{"compound": "triclinic C₁₈H₁₂P₄", "space_group": "P1̄", "method": "HLE17", "hole mass (harmonic mean over directions) [m_e]": 2.772}
{"compound": "ordered SnSe₀.₅Te₀.₅", "system": "2D sheet, +1% biaxial strain in its plane", "method": "GGA-PBEsol", "hole mass (harmonic mean over directions) [m_e]": 0.111, "energy relative to the unstrained cell [meV/atom]": 1.742, "mean in-plane stress, positive in tension [N/m]": 0.569}
{"compound": "WSnO4", "space_group": "P213", "method": "GGA-PBEsol", "hole mass (harmonic mean over directions) [m_e]": 4.312}
{"compound": "triclinic C₁₈H₁₆Cl₂N₄O₂S₂", "space_group": "P1̄", "method": "MGGAC", "remark": "doubtful", "hole mass (harmonic mean over directions) [m_e]": 8.108}
{"compound": "triclinic C₁₀H₁₀Cl₂CdN₆O₂", "space_group": "P1̄", "method": "vdW-DF2", "remark": "doubtful", "hole mass (harmonic mean over directions) [m_e]": 2.621}
{"compound": "tetragonal LaNbO₄", "space_group": "I4₁/amd", "method": "GGA-PBEsol", "remark": "doubtful", "hole mass (harmonic mean over directions) [m_e]": 1.627}
{"compound": "bismuthinite (Bi₂S₃)", "system": "+1.5% biaxial strain in the (100) plane", "method": "rev-vdW-DF2", "hole mass (harmonic mean over directions) [m_e]": 1.501, "energy relative to the unstrained cell [meV/atom]": 2.760, "mean in-plane stress, positive in tension [GPa]": 1.208}
{"compound": "triclinic As₂Br₂SeTe", "space_group": "P1", "method": "LDA", "remark": "doubtful", "hole mass (harmonic mean over directions) [m_e]": 0.618}
{"compound": "tetragonal AgF₄Li₃Sr₄Te₄", "space_group": "I4̄2m", "system": "-3% uniaxial strain along [110]", "method": "TASK", "remark": "doubtful", "hole mass (harmonic mean over directions) [m_e]": 0.630}
{"compound": "tetragonal N₅O₂Ta₂Y₃", "space_group": "I4/mmm", "system": "at 5 GPa", "method": "rMS-RPBEl", "remark": "doubtful", "hole mass (harmonic mean over directions) [m_e]": 0.203}
{"compound": "1T-HfS₂", "space_group": "P3̄m1", "method": "rev-vdW-DF2", "hole mass (harmonic mean over directions) [m_e]": 0.708}
{"compound": "orthorhombic C₄H₁₆Cl₆N₂Pt", "space_group": "Immm", "system": "-1.6% uniaxial strain along [100]", "method": "mBEEF", "remark": "doubtful", "hole mass (harmonic mean over directions) [m_e]": 4.992}
{"compound": "orthorhombic Ge₂O₈SiSn", "space_group": "Pmmm", "system": "+2% uniaxial strain along [001], other dimensions held", "method": "r²SCAN", "hole mass (harmonic mean over directions) [m_e]": 1.572, "energy relative to the unstrained cell [meV/atom]": 5.225, "uniaxial stress, positive in tension [GPa]": 9.245}
{"compound": "MgSb4O8", "space_group": "P-1", "method": "r²SCAN+D3(BJ)", "hole mass (harmonic mean over directions) [m_e]": 1.428}
{"compound": "KLiCdO2", "space_group": "C2/m", "method": "LDA", "remark": "doubtful", "hole mass (harmonic mean over directions) [m_e]": 2.290}
{"compound": "rhombohedral Br₆KPb₂Tl", "space_group": "R3", "method": "GGA-PBEsol", "hole mass (harmonic mean over directions) [m_e]": 0.398, "median energy of the optical transitions [eV]": 5.096}
{"compound": "trigonal C₂GaInLa₂O₂", "space_group": "P3m1", "method": "GGA-PBEsol", "hole mass (harmonic mean over directions) [m_e]": 0.798, "shear modulus (Hill average) [GPa]": 59.77, "Young's modulus (Hill average) [GPa]": 154.7, "elastic constant C11 [GPa]": 215.7, "elastic constant C12 [GPa]": 87.18}
{"compound": "rhombohedral BaIn₂O₄", "space_group": "R3̄m", "method": "vdW-DF2", "remark": "doubtful", "hole mass (harmonic mean over directions) [m_e]": 2.872}
{"compound": "r-BN", "space_group": "R3m", "system": "+4.5% shear strain between [1-100] and [11-20]", "method": "AK13", "remark": "doubtful", "hole mass (harmonic mean over directions) [m_e]": 1.101}
{"compound": "Y4Cu4Se3STe4", "space_group": "Pm", "method": "r²SCAN+SOC", "hole mass (harmonic mean over directions) [m_e]": 0.329}
{"compound": "Hg2SiS4", "space_group": "I-42m", "method": "r²SCAN", "hole mass (harmonic mean over directions) [m_e]": 0.738, "shear modulus (Hill average) [GPa]": 14.09, "Young's modulus (Hill average) [GPa]": 37.48, "elastic constant C11 [GPa]": 46.24, "elastic constant C12 [GPa]": 26.69}
{"compound": "tetragonal O₈Pb₅Sn₃", "space_group": "I4mm", "method": "rSCAN", "hole mass (harmonic mean over directions) [m_e]": 1.753, "median energy of the optical transitions [eV]": 4.940}
{"compound": "SnSi5N8", "space_group": "F-43m", "method": "GFN1-xTB (tight binding)", "hole mass (harmonic mean over directions) [m_e]": 0.729, "shear modulus (Hill average) [GPa]": 132.1, "Young's modulus (Hill average) [GPa]": 325.0, "elastic constant C11 [GPa]": 351.6, "elastic constant C12 [GPa]": 125.3}
{"compound": "C2H3N", "space_group": "Cmc21", "system": "at 3 GPa", "method": "r²SCAN+D3(BJ)", "hole mass (harmonic mean over directions) [m_e]": 1.379}